GeScBiTe4 (space group Cccm) was studied in PBEsol, where its heat of formation equals -0.42 eV per atom.
Within PET-OMat-S (machine-learned potential), L10 NiPd (space group P4/mmm, #123) is found to have a heat of formation of 0.02 eV per atom.
the cobalt palladium silicide CoPd3Si4 (space group Pm, #6) was studied in PBE (remark: doubtful: it includes the strain energy of another functional's geometry), where its heat of formation equals -0.52 eV per atom.
Within PBE+U, Hg2Mn3VO8 (space group P-1) is found to have a heat of formation of -1.71 eV per atom.
Within PBE, ordered Sn0.25Si0.25Ge0.5 (space group P-4m2, #115) is found to have a heat of formation of 0.07 eV per atom.
Within PET-OMat-S (machine-learned potential), TiSi2N4 (space group I-42d, #122) is found to have a heat of formation of -1.09 eV per atom.
Within PET-OMat-S (machine-learned potential), AgFeNiAl intermetallic (space group F-43m, #216) is found to have a heat of formation of -0.01 eV per atom.
ordered MgGe0.5Si0.5O3 (space group R3, #146) was studied in PBE (remark: doubtful: it includes the strain energy of another functional's geometry), where its heat of formation equals -2.37 eV per atom.
InGaZnO4 (space group Imma) was studied in PBEsol, where its heat of formation equals -1.71 eV per atom.
In2BAl3N6 (space group Cm, #8) was studied in PBE (remark: doubtful: it includes the strain energy of another functional's geometry), where its heat of formation equals -0.63 eV per atom.
Within PBE, the gallium aluminum oxide GaAlO3 (space group R32, #155) is found to have a heat of formation of -2.38 eV per atom.
Within PBE+D3, Janus SnSSe (space group P3m1, #156) is found to have a heat of formation of -0.42 eV per atom.